NdSF (space group P4/nmm), (001) surface, 20.4 Å film | r2SCAN | net magnetic moment μ: 1.00 μB/atom
monoclinic VTeSe<sub>4</sub> (space group C2/m), ultrathin sheet, 1-layer slab | HSEsol | net magnetic moment μ: 0.17 μB/atom
tetragonal Zr<sub>2</sub>TaFe (110) (space group P4mm), t<sub>film</sub> = 10.9 Å | LDA | net magnetic moment μ: 0.09 μB/atom
Mn2IrAl (space group F-43m) | HSE06 | net magnetic moment μ: 2.03 μB/atom
tetragonal ScTiCo<sub>2</sub> (110) (space group P4/mmm), t<sub>film</sub> = 8.4 Å | rMS-RPBEl (remark: doubtful) | net magnetic moment μ: 0.19 μB/atom
tetragonal Fe<sub>6</sub>Co<sub>2</sub>N (101) (space group I4/mmm), t<sub>film</sub> = 12.3 Å | r2SCAN | net magnetic moment μ: 2.30 μB/atom
rhombohedral Fe<sub>4</sub>CoAl<sub>2</sub> (0001) (space group R-3m), t<sub>film</sub> = 11.5 Å | HSE06 | net magnetic moment μ: 1.77 μB/atom
tetragonal Co<sub>5</sub>Pd (space group P4/mmm) | PBEsol | net magnetic moment μ: 1.43 μB/atom
monoclinic CsRb<sub>2</sub>Cr<sub>3</sub>Se<sub>6</sub> (space group Cm) | r2SCANh | net magnetic moment μ: 0.75 μB/atom
tetragonal CoAg<sub>3</sub>Zn<sub>4</sub> (110) (space group P4/mmm), t<sub>film</sub> = 4.0 Å | r2SCAN | net magnetic moment μ: 0.22 μB/atom
monoclinic RuCo<sub>2</sub>Ni<sub>3</sub>Al<sub>6</sub> (space group P2/m) | MS-PBEl | net magnetic moment μ: 0.07 μB/atom
trigonal Co<sub>7</sub>Ni<sub>2</sub> (10-10) (space group P-31m), t<sub>film</sub> = 11.0 Å | r2SCAN | net magnetic moment μ: 1.61 μB/atom
Ti4CoAg (space group P4/mmm), (101) surface, 11.3 Å film | r2SCAN+rVV10 | net magnetic moment μ: 0.28 μB/atom
tetragonal MnFe<sub>2</sub>Pt (100) (space group I4/mmm), t<sub>film</sub> = 3.6 Å | HSE06 (remark: not the ground state) | net magnetic moment μ: 2.87 μB/atom
monoclinic YFeF<sub>6</sub> (space group C2/m), ultrathin sheet, 1-layer slab | rVV10 | net magnetic moment μ: 0.62 μB/atom
tetragonal Mn<sub>2</sub>Ge (001) (space group I4/mmm), t<sub>film</sub> = 12.3 Å | r2SCAN | net magnetic moment μ: 2.38 μB/atom